{"compound": "ordered Ta0.25Nb0.75P2", "space_group": "#1", "method": "DFT-LDA", "remark": "doubtful: it includes the strain energy of another functional's geometry", "heat of formation [eV/atom]": -0.8}
{"compound": "Ba2SrAg3In9", "space_group": "#42", "method": "PET-MAD-S 1.6 (machine-learned potential)", "atomic volume [Å³/atom]": 28}
{"compound": "AgZn2ScSe4", "space_group": "#6", "method": "PET-OMat-S (machine-learned potential)", "bulk modulus [GPa]": 48}
{"compound": "BiS2 (bismuth disulfide)", "space_group": "#12", "method": "r²SCAN+D3(BJ)", "atomic volume [Å³/atom]": 24}
{"compound": "CaCrF6", "space_group": "#148", "method": "HSE06 hybrid DFT", "remark": "doubtful: it relaxed to a cell whose proportions differ from the given one's by over 8%", "calculated energy gap [eV]": 3.2}
{"compound": "Y2CoNi4Si3", "space_group": "P-4m2", "method": "DFT (PBEsol)", "atomic volume [Å³/atom]": 14}
{"compound": "BeLi2GeSe4", "space_group": "Ama2", "method": "MACE-MPA-0 (machine-learned potential)", "remark": "doubtful: it relaxed to a cell whose proportions differ from the given one's by over 8%", "G_VRH [GPa]": 8.42, "aggregate Young's modulus Y (VRH) [GPa]": 21.97, "Poisson's ratio from the Hill-averaged bulk and shear moduli": 0.304, "speed of sound (longitudinal, polycrystalline) [km s⁻¹]": 2.880, "polycrystalline transverse sound velocity [km s⁻¹]": 1.528, "Debye temperature (elastic) [K]": 177.1}
{"compound": "Mn5FeAu2N2", "space_group": "#139", "method": "PET-OMat-S (machine-learned potential)", "remark": "without LO-TO splitting", "top zone-centre optical mode [cm⁻¹]": 588}